| formula | space group | functional | remark | formation energy from the elements [eV/atom] |
|---|---|---|---|---|
| trigonal In6P2As3Sb | P3m1 | MS1 | - | -0.19 |
| orthorhombic AuRb3Cl2 | Immm | r²SCAN | - | -1.56 |
| hexagonal Sn2Cu2Ag | P-6m2 | rVV10 | - | 0.22 |
| cubic Ru4CrTa3 | Im-3m | PET-OMat-S (machine-learned potential) | - | -0.20 |
| cubic Cs3SO4F | P-43m | HSE | - | -2.14 |
| tetragonal Rh2RuHfB | P4/mmm | GGA-PBEsol | - | -0.67 |
| orthorhombic Ga3AuMg2 | Pmm2 | GGA-PBEsol | - | -0.26 |
| monoclinic Si2Te5 | C2/m | GGA-PBEsol | doubtful: it relaxed to a cell whose proportions differ from the given one's by over 8% | 0.10 |
| Al4SeS3 | Cm | DFT-LDA | - | -0.91 |
| monoclinic ordered In0.5Al0.5O | Cm | r2SCAN+rVV10 | - | -2.20 |
| orthorhombic Co4Ru3Ni | C222 | PET-OMat-S (machine-learned potential) | - | 0.14 |
| rhombohedral RbNCO | R3m | GGA-PBEsol | - | -1.01 |
| AgAlSe2 | Pmn21 | r2SCAN+rVV10 | doubtful: it includes the strain energy of another functional's geometry | -0.60 |
| monoclinic HgSb2Te2Cl2 | C2/m | GGA-PBEsol | - | -0.36 |
| hexagonal GaRuY | P-62m | GGA-PBEsol | - | -0.49 |
| tetragonal InSc2YN | P4/mmm | AM05 | - | -1.22 |